DFT results

compound & case & theory & remark & e33 [C m⁻²] & e31 [C m⁻²] & e15 [C m⁻²] & effective thin-film piezoelectric coefficient e$_{31}$,f [C m⁻²] \\
\hline
wurtzite-type AlN with lutetium substituted on 50% of the cation sites & zero stress, single Al$_{24}$Lu$_{24}$N$_{48}$ SQS, monodomain state & HSE06 & not checked against measurements & 2.74 & -0.66 & -0.16 & -2.67 \\